First-principles data

Al on the Hf sublattice paired with a missing O atom at the 180° ferroelectric domain wall on (010) in polar orthorhombic (Pca2₁) HfO2, tetragonal distortion in phase across the boundary, polar layers not offset, net charge +1, pair at nonpolar parent coordinates (0, 0, 0) and (-0.25, -0.25, 0.25), O site of coordination number 3, 53 Å² of boundary per pair / r2SCAN+rVV10 (remark: not checked against measurements; the wall slides freely from some places; the wall is held partway through a step, so it depends on the defects' spacing; uncorrected for its images' field, which can attract the wall) / defect–domain-wall binding energy (positive = attractive): 1.248 eV
(CH3)3CN* + O* -> CH3C(CH2)(CH3)N* + OH* on W (110) / RPBE//rev-vdW-DF2 (remark: not checked against measurements) / ΔE_rxn (species adsorbed separately): 1.17 eV
ferroelectric orthorhombic hafnium dioxide, vacancy–nitrogen defect pair (V(O)–N(O)), charge-state-specific ground-state geometry / DD-r2SCAN (remark: not checked against measurements) / algebraically smallest eigenvalue of Pij, the elastic dipole tensor, in the -1 charge state with EF at the valence-band edge (positive if the crystal expands): -0.7 eV / elastic dipole P_mid (intermediate eigenvalue, positive for outward expansion of the crystal), charge -1, EF = VBM: -0.2 eV / highest principal component of the elastic dipole tensor, P_max (charge state -1, Fermi level at the valence band maximum, positive for expansion of the host): 4.7 eV
monoclinic (P21/c) Hf0.5Zr0.5O2 with Al on 12.5% of the cation sites and compensating vacancies on 3.12% of the O sites, stress-free, one quasi-random Hf14Zr14Al4O62 cell / r2SCAN+rVV10 / β angle: 98.9 degrees / V per cation: 33.74 Å3
gaseous WF5(NEt2)⁻, doublet, anion of: (diethylamido)pentafluorotungsten / ωB97X-D3(BJ) / shortest W–F bond length (central atom to ligand): 1.914 Å / maximum centre-to-ligand W–F distance: 1.961 Å / r(W-N): 1.956 Å / minimum bond angle θ(F–W–F): 88 degrees / maximum F-W-F angle: 177 degrees / smallest fluorine–tungsten–nitrogen angle: 91 degrees
vacancy-compensated Ca-doped Hf0.5Zr0.5O2 (monoclinic, P21/c) with 3.12% Ca on cation sites and 1.56% vacancies on O sites, +3% biaxial strain relative to the polar phase's (111) plane, lowest-energy orientation for this phase, one Zr16Hf15CaO63 SQS cell / HSE06 on r2SCAN+rVV10 geometries (remark: not checked against measurements) / calculated E_gap (counting any defect levels): 5.17 eV
loss of one Cl atom from adsorbed SiClF2 to the surface, forming SiF2* and Cl*, on Si-terminated MoSi2(112) in the tetragonal phase / RPBE//rev-vdW-DF2 (remark: the saddle has no imaginary mode on a rigid slab) / activation energy from the adsorbed reactant: 0.48 eV
isolated neutral Cl–Y atom pair, state: lowest found, energy reference: free atoms / scalar-relativistic CCSD(T) (remark: not checked against measurements) / pair interaction energy at an interatomic distance of 0.2 Å: 11993.4 eV / pair interaction energy at an interatomic distance of 0.35 Å: 3332.9 eV / pair interaction energy at an interatomic distance of 0.4 Å: 2407.6 eV / pair interaction energy at an interatomic distance of 0.45 Å: 1722.7 eV / pair interaction energy at an interatomic distance of 0.5 Å: 1252.8 eV / pair interaction energy at an interatomic distance of 0.6 Å: 718.5 eV
wurtzite ZnS with Ca on 16.7% of the cation sites, stress-free, one quasi-random Zn40Ca8S48 cell, single domain / HSE06 (remark: not checked against measurements; uncertain, as one strain is very soft) / piezoelectric charge constant d31: -4.8 pm/V / piezoelectric charge constant d15: -6.0 pm/V
an isolated pair of neutral Cu and Sn atoms, lowest electronic state found, classical scattering by the repulsive part of the potential, Sn striking Cu at rest, by laboratory energy / scalar-relativistic r2SCAN (remark: not checked against measurements) / Sn at 287 eV: 565 eV Å² / Sn at 860 eV: 1100 eV Å² / Sn at 2868 eV: 1980 eV Å² / Sn at 8604 eV: 3170 eV Å²
non-crystalline InGaZnO4, O atom (bonded to 2 In and 1 Ga; 3.98 Å from the defect) at interstitial H (charge +1; as a hydroxyl; nearest metals Ga at 2.4 Å, Ga at 2.6 Å, In at 2.7 Å, In at 2.8 Å and In at 2.8 Å) / r2SCAN (remark: such values missed their lab check; a learned potential made the glass) / C_Q(¹⁷O): 3.55 MHz / EFG tensor asymmetry: 0.40
gas-phase dissociative electron attachment e⁻ + Nb(NtBu)Cl3 → NbCl3⁻ + NtBu / PBE0-D3(BJ)//ωB97X-D3(BJ) (remark: not checked against measurements) / thermochemical threshold at 0 K: 3.38 eV
Mo3Al [Pm-3n], F trapped at a vacancy of Mo, F next to 1 Al and 2 Mo, including the vacancy's formation, F taken from F2 gas, removed Mo referred to the pure element / RPBE on rescaled r2SCAN geometries (remark: not checked against measurements) / solution energy without ZPE correction: 1.57 eV / E_sol incl. r2SCAN ZPE: 1.59 eV
CuAl2 [I4/mcm], off-center Hf on Cu's site / PBEsol (remark: not checked against measurements; a host atom left its site as it relaxed; may depend on the cell's size) / formation energy relative to the most stable Hf site in the extreme Cu-rich limit, where a native defect has zero formation energy: 2.69 eV / formation energy relative to the most stable Hf site in the extreme Al-rich limit, where a native defect has zero formation energy: 1.36 eV / relative formation energy of Hf (most stable site = 0) at chemical potentials midway between the two limits: 2.02 eV
amorphous Si3N4 with 4.3 NH2 and 4.3 NH per nm², full inhibitor layer of benzaldehyde (bound by benzaldehyde + H* → C7H7O*), 1.16 nm² cell, 4.3 molecules per nm² / rev-vdW-DF2//r2SCAN+rVV10 (remark: r2SCAN+rVV10 missed its lab check on layers' densities and losses; one patch of a glass that a learned potential made; the slab has a lower form; this layer may not form) / mean ΔE_rxn per molecule: -0.76 eV / re-adsorption reaction energy of the least strongly bound molecule: -0.70 eV
ZrO2:Tm (Pca2₁, 18.8% cation-site substitution, 4.69% of O sites vacant for charge balance), zero stress, single Zr26Tm6O61 SQS, single domain, axis 1 ∥ long axis, axis 3 ∥ P (fluorite reference) / HSE06 (remark: not checked against measurements; the polar phase is strongly distorted; functionals disagree widely) / piezoelectric charge constant d33: 1.5 pm/V / film piezoelectric modulus d33,f under substrate clamping, along c: 0.70 pm/V
gas-phase dissociative electron attachment e⁻ + HfCp(NMe2) → HfCp + NMe2⁻ / ωB97M-V//ωB97X-D3(BJ) (remark: not checked against measurements; spin-contaminated) / thermochemical threshold at 0 K: 3.39 eV
Cl on O's site in amorphous In-Ga-Zn oxide (In:Ga:Zn = 5:1:6), at an O site originally bonded to Ga at 1.84 Å, In at 2.06 Å, In at 2.16 Å / HSE06 (relaxed in HSE06) (remark: a learned potential made the glass; not checked against measurements; one site in one model) / reaction energy ΔE for V_O (charge 0) + ½Cl2 → filled site (charge +1) with EF at the conduction band minimum (negative if favourable): -0.70 eV / reaction energy ΔE for V_O (charge +2) + ½Cl2 → filled site (charge +1) with EF at the conduction band minimum (negative if favourable): -1.49 eV
isolated neutral N–In atom pair, state: lowest found, energy reference: free atoms / scalar-relativistic MP2 (remark: not checked against measurements) / pair interaction energy at an interatomic distance of 0.15 Å: 11216.0 eV / pair interaction energy at an interatomic distance of 0.2 Å: 6546.8 eV / pair interaction energy at an interatomic distance of 0.25 Å: 4070.6 eV / pair interaction energy at an interatomic distance of 0.3 Å: 2662.4 eV / pair interaction energy at an interatomic distance of 0.35 Å: 1830.9 eV / pair interaction energy at an interatomic distance of 0.4 Å: 1313.8 eV
SiOCH model surface of methylated a-SiO2 (2.8 Si-CH3/nm², 1.4 OH/nm²), (ethylcyclopentadienyl)(pyrrolyl)ruthenium adsorbed on a full inhibitor layer of bis(dimethylamino)dimethylsilane (bound by SiMe2(NMe2)2 + H* → SiC4H12N* + C2H7N; 0.7 per nm²), 1.45 nm² surface unit cell / transition-state theory on r2SCAN+rVV10 (remark: not checked against measurements; one patch of a glass that a learned potential made; the slab may have a lower form; with estimated vibrations) / Arrhenius Ea for molecular desorption at 250 °C: 0.58 eV / log10 of the prefactor of molecular desorption in s⁻¹ at 250 °C: 18.0 / log10 of the rate coefficient for molecular desorption in s⁻¹ at 150 °C: 11.0 / log10 of the rate coefficient for molecular desorption in s⁻¹ at 250 °C: 12.3
amorphous In-Ga-Zn oxide (In:Ga:Zn = 3:1:2), In atom (bonded to 5 O; to 6 O without the defect; 2.20 Å from the defect) at an O vacancy (charge +2; the missing O was bonded to 3 In; nearest metals In at 2.1 Å, In at 2.2 Å, In at 2.6 Å, In at 2.7 Å and Zn at 3.6 Å) / LAK on r2SCAN geometries (remark: such values missed their lab check, which had only other elements; a learned potential made the glass) / ¹¹⁵In quadrupolar coupling constant C_Q: -322 MHz
cobalt disilicide (CoSi2) [Fm-3m], shear displacement by [100] across the (001) plane, d = 1.33 Å between the atomic planes on either side of the cut / PBEsol on r2SCAN geometries (remark: not checked against measurements) / unstable SFE with both in-plane and out-of-plane relaxation: 1921 mJ/m²
second transition state in the aqueous cleavage of the Si-O bond of Si(CH3)2F-OSiH3 (a cluster model of a low-k organosilicate) by acid hydrolysis with H3O⁺, 3 further explicit waters, etchant at 1 mol/L, associative path; at this point: Si-O breaks / ωB97M-V/SMD//B3LYP-D4 (remark: a structure keeps a stray imaginary mode) / WBI of the Si–O bond to the leaving group: 0.19 / partial charge on the central Si from IAO population analysis: 1.73 e / IAO charge on the leaving O: -0.87 e
isolated neutral Cr–Cu atom pair, state: lowest found, energy reference: free atoms / scalar-relativistic CCSD(T) (remark: not checked against measurements) / pair interaction energy at an interatomic distance of 1.5 Å: 7.168 eV / pair interaction energy at an interatomic distance of 1.8 Å: 0.772 eV / pair interaction energy at an interatomic distance of 2 Å: -0.746 eV / pair interaction energy at an interatomic distance of 2.2 Å: -1.349 eV